Computed values

Task: estimate the PBEsol (partly with r2SCAN force constants) + T-matrix and Boltzmann transport result for the $\mathrm{Mo_{Al}}$ defect in 2H-aluminium nitride (charge +3, no free-carrier scattering, averaged over directions) (remark: the same calculation in r2SCAN missed its lab check on dopants that give free carriers; the defect's scattering is probably a little low; from a small supercell, whose images affect the defect strongly).
Answer: critical defect density n$_c$ for a 10% loss of lattice thermal conductivity (LTC) at 300 K 3.3e+18 cm⁻³ and critical defect density n$_c$ for a 50% loss of lattice thermal conductivity (LTC) at 300 K 4.3e+19 cm⁻³

Task: estimate the r2SCAN + T-matrix and Boltzmann transport result for the $\mathrm{Ta_{In}}$ defect in zinc-blende indium monophosphide (charge +2, no free-carrier scattering) (remark: this method missed its lab check on dopants that give free carriers; the defect's scattering is probably a little low).
Answer: critical defect density n$_c$ for a 10% loss of lattice thermal conductivity (LTC) at 300 K 3.6e+18 cm⁻³ and critical defect density n$_c$ for a 50% loss of lattice thermal conductivity (LTC) at 300 K 4.8e+19 cm⁻³

Q: What does PBEsol (partly with r2SCAN force constants) + T-matrix and Boltzmann transport give for the $\mathrm{Sb_{Ge}}$ defect in diamond-cubic germanium (Fd$\bar{3}$m, cubic) (charge +1, no free-carrier scattering) (remark: the same calculation in r2SCAN missed its lab check on dopants that give free carriers; the host's gap nearly or wholly closes in this functional)?
A: The critical defect density n$_c$ for a 10% loss of lattice thermal conductivity (LTC) at 300 K is 4.9e+19 cm⁻³.

Task: estimate the r2SCAN + T-matrix and Boltzmann transport result for the nitrogen monovacancy (V_N) in hexagonal gallium mononitride (charge +1, no free-carrier scattering, averaged over directions) (remark: this method missed its lab check on dopants that give free carriers; the defect's scattering is probably a little low; a lower structure may have been missed; this charge state may not be the stable one).
Answer: critical defect density n$_c$ for a 10% loss of lattice thermal conductivity (LTC) at 300 K 2.9e+18 cm⁻³ and critical defect density n$_c$ for a 50% loss of lattice thermal conductivity (LTC) at 300 K 5.1e+19 cm⁻³